Ga2O3 in the amorphous phase, O atom (bonded to 4 Ga; to 3 Ga without the defect; 2.51 Å from the defect) at interstitial H (charge -1; as H on metal; nearest metals Ga at 1.6 Å, Ga at 1.8 Å, Ga at 3.3 Å, Ga at 3.3 Å and Ga at 3.4 Å) / LAK on r2SCAN geometries (remark: such values missed their lab check; a learned potential made the glass; usually not the lowest form at this charge) / nuclear quadrupole coupling constant C_Q of ¹⁷O: 2.61 MHz
reaction Ti(N(CH3)2)3(Cp)* → Ti(CH3NCH2)(N(CH3)2)2(Cp)* + H* on Si/Ti-terminated C54-TiSi2(131) (axes a < b < c) / harmonic transition-state theory on rev-vdW-DF2 (remark: this method missed its lab check on barriers; a bond is so stretched that an adsorbate may be little more than its pieces; the barrier may be too low, as DFT didn't follow the whole path) / log10 of the reverse reaction rate per site in s⁻¹ at unit coverages and 300 °C: 2.0
V_Si defect in the near-interface region of SiO2-on-Si0.5Ge0.5(001) with Si0.5Ge0.5 pseudomorphically strained to Si, Si0.5Ge0.5 side of interface 1, d = 4.9 Å, NN = 2 Ge + 2 Si / HSE06 (remark: one site in one model; a nearby site is lower; a lower state of another sort isn't counted; a broken-symmetry spin state; this method missed its lab check) / vertical transition level relative to the valence band maximum of Si0.5Ge0.5, q = 0 → -1: 0.42 eV / E(q = -1, geometry of q = 0) − E(q = -1, relaxed geometry): 0.35 eV / vertical transition level relative to the valence band maximum of Si0.5Ge0.5, q = -1 → 0: -0.12 eV / E(q = 0, geometry of q = -1) − E(q = 0, relaxed geometry): 0.19 eV / mass-weighted structural difference between the equilibrium geometries in charge states 0 and -1: 4.3 amu^½ Å
hafnium oxide in Pca2_1, no. 29, Sc dopant on a Hf site neighboring an Al dopant on a Hf site (Sc_{Hf}–Al_{Hf}), charge -1, spin 1/2, about C1 symmetry, nucleus: Hf with 7 O at 2.06 to 2.33 Å, 3.61 Å from the atom with the most spin / PBEsol on HSE06 geometries (remark: this charge is never the stable one; the electron may be partly the host's own; the isotropic part lacks core polarization) / A_iso(¹⁷⁷Hf): -4.31 MHz / ¹⁷⁷Hf anisotropic hyperfine parameter b (A∥ = a + 2b): 0.33 MHz
reaction Rh(CH2CHCHCH2)(Cp)* → Rh(cyclo[CCHCHCHCH])(CH2CHCHCH2)* + H* on Rh(111) precovered with 7.6 CO per nm², in-plane cell area 1.57 nm² / harmonic transition-state theory on r2SCAN+rVV10//rev-vdW-DF2 (remark: the same calculation in rev-vdW-DF2 missed its lab check on clean surfaces' barriers; the barrier may be too low, as DFT didn't follow the whole path; the slab's lower magnetic state isn't used; may be too fast, as any rise to the separated fragments isn't counted) / log10 of the reactive sticking coefficient at 300 °C, neglecting site blocking by the layer: 0.0
magnesium oxide in Fm-3m, no. 225, primary knock-on oxygen atom, 184-atom cell, T = 0 K, struck atom bound to 6 Mg atoms, initial momentum tilted about 3° from [211] and 33° from the direction of a bonding partner, Mg atom 1.8 Å forward along the recoil axis at a lateral offset of 1.1 Å / r2SCAN molecular dynamics / max. PKA displacement (E_PKA = 39.1 eV): 2.59 Å / max. PKA displacement (E_PKA = 42.8 eV): 3.33 Å
rhenium in P6_3/mmc, no. 194 / r2SCAN (remark: not checked against measurements) / ballistic conductance per cross-sectional area of the bulk crystal for [10-10] transport at 300 K: 1.11 ×10¹⁵ S/m²
the reaction cyclo[C(CH3)(SiCl3)CHCHCHCH]* → (MeCp)* + SiCl3* on Si-terminated ZrSi2(021) (axes c < a < b) / r2SCAN+rVV10//rev-vdW-DF2 (remark: not checked against measurements) / reaction energy at infinite separation of the adsorbed species: -1.08 eV
amorphous gallium zinc oxide with an atomic Ga:Zn ratio of 1:1, Zn atom (bonded to 4 O; 3.34 Å from the defect) at an O vacancy holding one H (charge -1; as H on metal; the missing O was bonded to 2 Ga and 2 Zn; nearest metals Ga at 1.7 Å, Zn at 2.1 Å, Ga at 2.3 Å, Zn at 2.4 Å and Zn at 2.8 Å) / LAK on r2SCAN geometries (remark: such values missed their lab check; a learned potential made the glass; it may ionize in a larger cell; metals trap two of the electrons) / QCC C_Q for Zn-67: -16.8 MHz
wurtzite aluminum nitride, O dopant on a N site neighboring a C dopant on a N site (O_{N}–C_{N}), charge +1, spin 1/2, about C1 symmetry, nucleus: Al with 2 N at 1.86 to 1.87 Å, 1 C at 1.91 Å and 1 O at 1.96 Å, 1.91 Å from the atom with the most spin / DD-PBE0 on HSE06 geometries (remark: the isotropic part lacks core polarization) / ²⁷Al isotropic hyperfine coupling constant: -32.8 MHz / axial part b of the aluminum-27 hyperfine interaction (A∥ = A_iso + 2b): 0.71 MHz
F loss from SiClF2* to give SiClF* and F* on the Si-terminated (210) facet of HfSi (axis convention b < c < a) / harmonic transition-state theory on RPBE//rev-vdW-DF2 / log10 of the forward rate coefficient in s⁻¹ at 200 °C: 10.1 / log10 of the forward rate coefficient in s⁻¹ at 300 °C: 10.6 / log10 of the forward rate coefficient in s⁻¹ at 400 °C: 11.0 / log10 of the reverse reaction rate per site in s⁻¹ at unit coverages and 300 °C: 8.9
gaseous WFCl3, name: trichlorofluorotungsten / binary-encounter-Bethe (BEB) theory on G0W0 levels//ωB97X-D3(BJ) (remark: not checked against measurements) / electron-impact TICS at 10 eV: 0.209 Å² / electron-impact TICS at 12 eV: 0.505 Å² / electron-impact TICS at 15 eV: 2.16 Å² / electron-impact TICS at 20 eV: 5.98 Å² / electron-impact TICS at 30 eV: 11.1 Å² / electron-impact TICS at 50 eV: 15.1 Å²
gaseous TeO3, name: tellurium trioxide / binary-encounter-Bethe (BEB) theory on Hartree-Fock orbitals with an ωB97M-V threshold (remark: not checked against measurements) / electron-impact TICS at 15 eV: 0.243 Å² / electron-impact TICS at 20 eV: 1.56 Å²
gas-phase dissociative electron attachment e⁻ + BMe2(OPh) → BMe2 + OPh⁻ / CCSD(T)//ωB97X-D3(BJ) (remark: not checked against measurements) / thermodynamic threshold energy at 0 K: 2.86 eV
the reaction Ir(cyclo[CH2CH2CHCHCH2CHCHCH])(Cp)* → Ir(Cp)* + cyclo[CH2CH2CHCHCH2CHCHCH]* on Ir(100) / harmonic transition-state theory on RPBE//rev-vdW-DF2 (remark: a much lower path may exist; an earlier saddle may be higher) / log10 of the reverse reaction rate per site in s⁻¹ at unit coverages and 300 °C: -12.2
F-terminated m-HfO2(-111) (18.3 F nm⁻²), reaction Hf(OiPr)2* + 2 F* → Hf vacancy + HfF2(OiPr)2(g) at a top Hf atom (originally bonded to 6 F; already out on the surface, 6.3 Å from its lattice site), with surface reconstruction, 1.31 nm² surface cell / RPBE//r2SCAN+rVV10 (remark: not checked against measurements; includes a rearrangement of the surface; the surface has many rebuilt forms, and lower ones may exist; the surface is metastable, as it has a lower form) / energy required for desorption of the etch product: -0.21 eV